Calculated properties

r²SCAN predicts that HoNiGe3 (space group Cmmm) has a heat of formation of -0.60 eV per atom.

r²SCAN predicts that CaPtAl2Si (space group I4mm) has a heat of formation of -0.87 eV per atom.

r2SCAN+rVV10 predicts that C19H16BrOP (space group P21) has a heat of formation of -0.02 eV per atom.

r²SCAN predicts that Ba2AmSnO6 (space group Fm-3m) has a heat of formation of -2.77 eV per atom.

r2SCAN+rVV10 predicts that Na2PaPuTe4 (space group P2/m) has a heat of formation of -1.23 eV per atom.

r2SCAN+rVV10 predicts that PaTeI2 (space group Cm) has a heat of formation of -0.99 eV per atom.

r²SCAN gives Ag3SiF8 (space group C222) a heat of formation of -2.12 eV per atom.

r²SCAN gives Ba2SrMg2In2 (space group R-3m) a heat of formation of -0.35 eV per atom.

r²SCAN gives NiIrAs6 (space group C2/m) a heat of formation of -0.31 eV per atom.

r²SCAN gives Fe3Ni13 (space group P-6m2) a heat of formation of -0.08 eV per atom.

r2SCAN+U gives NiMnSbO6 (space group P-31c) a heat of formation of -1.42 eV per atom.

r²SCAN gives Y6P5S (space group C2/m) a heat of formation of -2.00 eV per atom.

r²SCAN gives Ca2PdAs2 (space group C2/m) a heat of formation of -1.10 eV per atom.

r²SCAN predicts that Ca2Pt2ZnSn3 (space group Cm) has a heat of formation of -0.77 eV per atom.

r²SCAN gives ZrNiAg (space group P4/nmm) a heat of formation of -0.24 eV per atom.

r²SCAN predicts that Sr3In2F12 (space group P4/mbm) has a heat of formation of -3.58 eV per atom.

r2SCAN+rVV10 gives C16H13NO7Zn (space group P-1) a heat of formation of -0.46 eV per atom.

r²SCAN gives ZnCrN2 (space group Pna21) a heat of formation of -0.41 eV per atom.

r²SCAN gives Ca3Au8Ge3 (space group C2/m) a heat of formation of -0.51 eV per atom.

r²SCAN predicts that Sr4Sb2O9 (space group P21/c) has a heat of formation of -2.53 eV per atom.

r2SCAN+rVV10 gives Cs2NpPuSe4 (space group P2/m) a heat of formation of -1.82 eV per atom.

r²SCAN predicts that Mg2CoGa (space group P63/mmc) has a heat of formation of -0.03 eV per atom.

r²SCAN gives Zr4ZnGaN2 (space group P-6m2) a heat of formation of -1.17 eV per atom.

r²SCAN gives Sc3Co2Ga (space group P4/mmm) a heat of formation of -0.46 eV per atom.